Computed values

At the GFN1-xTB (tight binding) level, ordered Sn$_{0.75}$Ge$_{0.25}$ in P-4m2, #115 shows a mean atomic volume of 31.1 Å³ per atom.

According to vdW-DF2, Zn$_6$ZrO$_8$ in Fm-3m, #225 has a mean atomic volume of 11.9 Å³ per atom.

At the PET-OMat-S (machine-learned potential) level, Ti$_2$InN in R3m, #160 shows a mean atomic volume of 14.6 Å³ per atom.

At the DFT (PBEsol) level, SnPb$_3$S$_8$ in R-3, #148 shows a mean atomic volume of 26.4 Å³ per atom.